First-principles data

Calculations on a (001)-oriented film of IrGe (≈9-Å-thick layer) with rSCAN yield a WF of 4.69 eV.

With r2SCAN+rVV10, we obtain for the neutral Bi vacancy (site 1 of 2) in Bi2TiWO8 (space group C2, #5) (simulation box of 24 atoms) a cell spin magnetic moment of 1 μ_B and a maximum local spin moment of 0.463 μ_B.

Calculations on ordered Si0.5Ge0.25Sn0.25(010) surface (space group Cm, #8) (slab thickness = 10.3 Å) with PET-OMat-S (machine-learned potential) yield a specific surface energy of 0.46 J/m2.

Calculations on the neutral Cd vacancy in ScCdAlO4 (space group R3m, #160) (simulation box of 28 atoms) with DFT (PBEsol) yield an average displacement of first-nearest-neighbor atoms away from the defect site of 0.049 Å and a largest displacement of a host atom of 0.181 Å.

Calculations on a (10-10) film of GaN (about 8 Å thick, with B for the outermost Ga) with DFT (PBE) yield an electron affinity of 3.84 eV.

With DFT (PBEsol), we obtain for ordered Mg0.25Zn0.75O (space group Pm-3m, #221) a direction-averaged optical dielectric constant of 4.847, a n∞ (orientational average) of 2.202 and a double refraction (ne − no) of 0.000.

With B3LYP, we obtain for TiGeO4 (space group Pnc2, #30) (remark: doubtful: it includes the strain energy of another functional's geometry) a ΔH_mix relative to GeO2 (Pbcn) and TiO2 (Pbcn) of 13.39 meV/atom.

Calculations on Zr-site Hf (site 3 of 3) in Zr5C2N3 (space group R-3m, #166) (doped with 6.67% hafnium) with DFT (PBEsol) yield a DOS near EF (about ±0.4 eV) of 0.259 states/eV per atom.

Calculations on a neutral native C interstitial in SnSi5C6 (space group C2, #5) (36-atom simulation cell, with respect to the elemental phases) with PBEsol+D3 (remark: doubtful: it includes the strain energy of another functional's geometry) yield an E_form of 5.79 eV.

Calculations on CoAu (space group P4/mmm, #123) with r2SCAN meta-GGA yield a DOS near EF (about ±0.2 eV) of 0.511 states/eV per atom, an average Fermi velocity of 5.064 10⁵ m/s, a spin polarization near the Fermi level of -51.76 % and a maximum local spin moment of 2.118 μ_B.

With DFT (PBE), we obtain for ordered NiGe0.5Si0.5(010) surface (space group P21/m, #11) (slab thickness = 5.1 Å) a specific surface energy of 1.53 J/m2.

With r2SCAN meta-GGA, we obtain for Al-site Ti (site 3 of 4) in Al4BAs5 (space group Cm, #8) (1 out of 12) (remark: doubtful: the moment doesn't fit the electron count, so bands are partly filled on this k-mesh) a cell spin magnetic moment of 0.876 μ_B and a maximum local spin moment of 0.748 μ_B.

With r2SCAN meta-GGA, we obtain for a neutral Ge vacancy in GeSi7 (space group Pm) (32-atom cell) an average displacement of first-nearest-neighbor atoms away from the defect site of -0.154 Å and a largest displacement of a host atom of 0.300 Å.

Calculations on RbTi2CP (space group P4mm, #99) with DFT (PBEsol) (remark: doubtful) yield an elastic stiffness coefficient c11 of 130.8 GPa, an elastic stiffness coefficient c12 of 66.58 GPa, an elastic stiffness coefficient c13 of 16.03 GPa, an elastic stiffness coefficient c33 of 58.78 GPa and an elastic stiffness coefficient c44 of 0.15 GPa.

Calculations on WMo3Te8 (space group Pm) with PBE+D3(BJ) yield an average volume per atom of 24.4 Å³ per atom.

With PW91, we obtain for hcp Ir (space group P63/mmc) a DOS near EF (about ±0.4 eV) of 1.253 states/eV per atom.

With DFT (PBE), we obtain for YNi2B2C(100) surface (space group I4/mmm, #139) (slab thickness = 3.5 Å) a DOS near EF (about ±0.2 eV) of 0.529 states/eV per atom.

With r2SCAN meta-GGA, we obtain for cubic CeO2 a ΔEf of -3.78 eV per atom. As measured, it has a formation enthalpy of -260.2 kcal/mol (fluorite, 298 K).

With DFT (PBE), we obtain for the (100) surface of Ni3Fe (space group Pmmn) (4.1 Å film) an average nearest-neighbor distance ⟨dNN⟩ of 2.425 Å, a slab thickness between the outermost nuclei of 1.974 Å and a min. internuclear distance of 2.421 Å.

Calculations on InN (space group F-43m, #216) with DFT (PBE) yield a lattice constant a of 5.053 Å. As measured, InN (F-43m) has a = 4.98 Å (cubic, 300 K).

Calculations on Co3Ni3Sn4TeS3 (space group Cm, #8) with SevenNet-l3i5 (machine-learned potential) yield an average volume per atom of 17.3 Å³ per atom.

With DFT (PBEsol), we obtain for Sb substituting for Ta (site 4 of 4) in Ta2NbN3 (space group P3) (25% Sb) a lattice constant a of 5.279 Å, a c-axis lattice parameter of 5.998 Å, an average nearest-neighbor distance at the 6-coordinate dopant site of 2.353 Å and a relative change in volume per atom of 7.347 %.

With DFT (PBEsol), we obtain for a (10-10)-oriented film of AuSn (≈8-Å-thick layer) a lattice constant a of 4.336 Å, a cell parameter along the b axis of 5.539 Å, an average nearest-neighbor distance ⟨dNN⟩ of 2.780 Å and a separation of the outermost nuclei along the surface normal of 5.848 Å.

With DFT (PBEsol), we obtain for TaN (space group P-6m2, #187) (-2.4% biaxial strain in the (0001) plane) a DOS near EF (about ±0.4 eV) of 0.050 states/eV per atom.

With r2SCAN meta-GGA, we obtain for Cd4TeSSe2 (space group Cm) an average bond length from S to its 4 closest atoms of 2.591 Å and an average bond length from Te to its 4 closest atoms of 2.788 Å.

Calculations on the (100) surface of Mg5CdO6 (space group C2/m) (9.2 Å film) with DFT (PBE) yield a specific surface energy of 2.16 J/m2.

With LDA+SOC, we obtain for a 2D form of MoSeS (space group Pm, #6) (2-layer) (remark: doubtful) an electron affinity of 4.36 eV.

With r2SCAN meta-GGA, we obtain for Cd3Zn2S3Se2(11-20) surface (space group R3m, #160) (slab thickness = 8.1 Å) an electron affinity of 3.98 eV.

With PBE+D3(BJ), we obtain for Te-site As (site 2 of 4) in Pt4SSe3Te4 (space group P3m1, #156) (doped with 25% arsenic) a DOS near EF (about ±0.4 eV) of 0.348 states/eV per atom.

With HSE06@PBE, we obtain for N substituting for O (3-fold site) in InGaO3 (space group P63/mmc) (1 in 18) a calculated maximum gap around the Fermi energy of 2.617 eV, a calculated gap between the highest occupied and lowest unoccupied levels of 2.617 eV, a cell spin magnetic moment of 1 μ_B and a maximum local spin moment of 0.301 μ_B. As measured, undoped InGaO3 (β-Ga2O3 type, C2/m) has a band gap of 3.3 eV (approximate).

Calculations on Ge(111) surface (H-passivated thin film, t = 13.3 Å) with r2SCAN meta-GGA yield a calculated direct band gap of 0.521 eV.

Calculations on IrPtSi2(010) surface (space group Pmc21, #26) (slab thickness = 12.0 Å) with DFT (PBEsol) (remark: doubtful) yield a DOS near EF (about ±0.2 eV) of 0.196 states/eV per atom.